At the PBEsol level, HgPAs (R3m) shows an energy of formation of 0.09 eV per atom.

According to SCAN, ScAlO3 (R-3) (remark: doubtful: it includes the strain energy of another functional's geometry) has an energy of formation of -3.61 eV per atom.

Experiment gives Al2Au (Fm-3m) a formation enthalpy of -30.2 kcal/mol (298 K). According to RPA@r2SCAN, purple plague (Al2Au) has an energy of formation of -0.44 eV per atom.

According to PBEsol, SrCaCd2Sn2 (P3m1) has an energy of formation of -0.58 eV per atom.

According to HSE06, trigonal AlAs4Ga5N2 (#156) (remark: doubtful: it includes the strain energy of another functional's geometry) has an energy of formation of -0.24 eV per atom.

According to LDA, VAl (Cmcm) (remark: doubtful: it includes the strain energy of another functional's geometry) has an energy of formation of -0.10 eV per atom.

According to r2SCAN, orthorhombic GaNiV4 (#65) has an energy of formation of -0.09 eV per atom.

At the r2SCAN level, Tl2SbBi (I-42d) shows an energy of formation of 0.13 eV per atom.

At the PBEsol level, rhombohedral Al4CoPt2 (#166) shows an energy of formation of -0.89 eV per atom.

According to r2SCAN+rVV10, monoclinic Au2F8Mg (#12) has an energy of formation of -1.91 eV per atom.

At the MACE-MPA-0 (machine-learned potential) level, orthorhombic In3La4Pt (#25) (remark: doubtful: it relaxed to a cell whose proportions differ from the given one's by over 8%) shows an energy of formation of -0.62 eV per atom.

At the optPBE-vdW level, tetragonal H4KNS4W (#82) shows an energy of formation of -0.65 eV per atom.